First-principles data

[HSE06-D3(BJ)//r2SCAN+rVV10] (101) face of α-cristobalite (SiO2) bearing 4.9 silicon–hydrogen bonds per square nanometer, reaction Si-H* + RuO4 → Si-(RuO4·H)*, simulation cell cross-section 1.63 nm² (remark: not checked against measurements): reaction energy (from the separated reactants to the adsorbed products) = -4.00 eV
[optB88-vdW//r2SCAN+rVV10] bare cubic TaN(100), distorted, reaction Hacac → C5H8O2* (in which its C bonds to the surface's N; Hacac = acetylacetone (enol)), 1.54 nm² cell (remark: not checked against measurements; a structure isn't fully relaxed; its electronic state is in doubt; the ideal slab's distortion is peculiar to this cell): reaction energy (from the separated reactants to the adsorbed products) = -2.06 eV
[r2SCAN+rVV10] Si(100)(2×1) saturated with one NH2/H pair per dimer (all NH2 on one side of the row), reaction N-H* + MoOCl4 → N-MoOCl3* + HCl, simulation cell cross-section 1.18 nm² (remark: not checked against measurements): reaction energy (from the separated reactants to the separated products) = -0.36 eV
[optB88-vdW//r2SCAN+rVV10] amorphous HfO2 with 6.7×10¹⁴ OH/cm², reaction O-[C6H15Si]* + Hf(NMe2)4 → O-Hf(NMe2)3* + [C6H15Si]NMe2 (Hf(NMe2)4 = tetrakis(dimethylamido)hafnium) at a full inhibitor layer of butyl(dimethylamino)dimethylsilane (bound by SiMe2(nBu)(NMe2) + H* → SiC6H15* + C2H7N; 2.5 per nm²), less one molecule per cell,, simulation cell cross-section 1.19 nm² (remark: not checked against measurements; one patch of a glass that a learned potential made; other bonds change too): reaction energy (from the separated reactants to the adsorbed products) = -0.17 eV, reaction energy (from the separated reactants to the separated products) = -1.02 eV
[optB88-vdW//r2SCAN+rVV10] clean (111) surface of copper, reaction C12H28NSi* + H2O → SiMe2(nOct)(NMe2) + OH* at a full inhibitor layer of (dimethylamino)dimethyl(octyl)silane (bound by SiMe2(nOct)(NMe2) → SiC12H28N* + ½ H2; 1.3 per nm²), simulation cell cross-section 1.48 nm² (remark: r2SCAN+rVV10 missed its lab check on layers' densities and losses): reaction energy (from the separated reactants to the adsorbed products) = -0.74 eV, reaction energy (from the separated reactants to the separated products) = 1.15 eV, reaction energy (from the separated reactants to the separated products, with the surface annealed) = 1.01 eV, desorption energy of the gaseous product = 1.89 eV
[r2SCAN+rVV10] β-Si3N4(0001) with Si-H and NH surface densities of 6.0 and 6.0 nm⁻², reaction Ru(tmm)(CO)3 → Ru(tmm)(CO)2* + CO (Ru(tmm)(CO)3 = tricarbonyl(trimethylenemethane)ruthenium), simulation cell cross-section 1.50 nm² (remark: not checked against measurements): reaction energy (from the separated reactants to the separated products) = 1.14 eV
[ωB97M-V//r2SCAN+rVV10] Cl/Si0.5Ge0.5(100)-(2×1) (two Cl per dimer, one on each atom), reaction PH2(tBu) → PH(tBu)* + H* (PH2(tBu) = (tert-butyl)phosphine), simulation cell cross-section 1.22 nm² (remark: not checked against measurements; one random arrangement of the alloy): reaction energy (from the separated reactants to the adsorbed products) = 0.14 eV
[r2SCAN+rVV10] Mo(110) + (2×1)-O(3-fold hollow) at θ = 1/2, reaction MoO2Cl2 → MoO2Cl* + Cl* at a full inhibitor layer of butanethiol (bound by BuSH → C4H9S* + ½ H2; 5.0 per nm²), less one molecule per cell,, simulation cell cross-section 1.82 nm² (remark: not checked against measurements; the reference layer relaxed to a lower form): reaction energy (from the separated reactants to the adsorbed products) = -0.39 eV
[rev-vdW-DF2//r2SCAN+rVV10] TiN(100) (clean surface), reaction ZrCp(NMe2)3 → C11H22N3Zr* + H* (by C-H scission, with the H going to the surface's N; ZrCp(NMe2)3 = (cyclopentadienyl)tris(dimethylamido)zirconium), simulation cell cross-section 1.16 nm² (remark: not checked against measurements): reaction energy (from the separated reactants to the adsorbed products, with the surface annealed) = -0.88 eV
[rev-vdW-DF2//r2SCAN+rVV10] bare W(110), reaction [C6H6N]* + HfCpCl3 → Cl* + [C6H6N]Hf(C5H5)Cl2* (HfCpCl3 = trichloro(cyclopentadienyl)hafnium) at a full inhibitor layer of aniline (bound by aniline → C6H6N* + ½ H2; 2.7 per nm²), 1.48 nm² cell (remark: not checked against measurements): reaction energy (from the separated reactants to the adsorbed products) = -0.71 eV
[rev-vdW-DF2//r2SCAN+rVV10] amorphous MoO3 with 4.1 × 10¹⁴ OH/cm² (model of Mo native oxide), reaction [C2H3O2]* + MoO2Cl2 → Cl* + [C2H3O2]MoO2Cl* at a full inhibitor layer of acetic acid (bound by AcOH + OH* → C2H3O2* + H2O; 4.1 per nm²), less one molecule per cell,, simulation cell cross-section 1.46 nm² (remark: not checked against measurements; a structure isn't fully relaxed; one patch of a glass that a learned potential made; the reference layer relaxed to a lower form): reaction energy (from the separated reactants to the adsorbed products) = -0.64 eV
[HSE06-D3(BJ)//r2SCAN+rVV10] wz-CoO(0001) with 5.7 bridging OH nm⁻², as a model of the native oxide on cobalt, reaction O-H* + HfCp2Me2 → O-Hf(C5H5)Me2* + CpH (HfCp2Me2 = bis(cyclopentadienyl)dimethylhafnium), simulation cell cross-section 1.40 nm² (remark: not checked against measurements): reaction energy (from the separated reactants to the adsorbed products) = -1.18 eV, reaction energy (from the separated reactants to the separated products) = -0.72 eV, desorption energy of the gaseous product = 0.46 eV
[optB88-vdW//r2SCAN+rVV10] disordered RuO2 layer on Ru(0001), with 3.8 OH per nm² (a model of ruthenium's native oxide), reaction O-H* + HfCpCl3 → O-Hf(C5H5)Cl2* + HCl (HfCpCl3 = trichloro(cyclopentadienyl)hafnium), simulation cell cross-section 1.57 nm² (remark: not checked against measurements; a structure isn't fully relaxed; its electronic state is in doubt; one patch of a glass that a learned potential made; other bonds change too): reaction energy (from the separated reactants to the adsorbed products) = -0.59 eV, desorption energy of the gaseous product = 0.22 eV
[r2SCAN+rVV10] O-Ru(cymene)(chd·H)*-decorated amorphous Ta2O5 (4.7 OH per nm²), made by O-H* + Ru(cymene)(chd) → O-Ru(cymene)(chd·H)*, reaction Ru(cymene)(chd·H)* + H2 → RuH(cymene)* + chd·H2, simulation cell cross-section 1.27 nm² (remark: not checked against measurements; one patch of a glass that a learned potential made; other bonds change too; the slab has a lower form): reaction energy (from the separated reactants to the adsorbed products) = 0.38 eV, reaction energy (from the separated reactants to the separated products) = 0.54 eV, desorption energy of the gaseous product = 0.17 eV
[optB88-vdW//r2SCAN+rVV10] amorphous InGaZnO4 with 6.9×10¹⁴ OH/cm², reaction O-H* + RuO4 → O-RuO3(OH)*, simulation cell cross-section 1.16 nm² (remark: not checked against measurements; its electronic state is in doubt; one patch of a glass that a learned potential made; the slab has a lower form): reaction energy (from the separated reactants to the adsorbed products) = -0.04 eV
[optB88-vdW//r2SCAN+rVV10] bare C54-TiSi2(001), reaction C2H5O* → C2H4 + OH* at a full inhibitor layer of ethanol (bound by EtOH → C2H5O* + H*; 5.1 per nm²), 1.57 nm² cell (remark: r2SCAN+rVV10 missed its lab check on layers' densities and losses; the slab has a lower form): reaction energy (to the adsorbed products) = 0.81 eV, reaction energy (to the separated products) = 1.27 eV, desorption energy of the gaseous product = 0.47 eV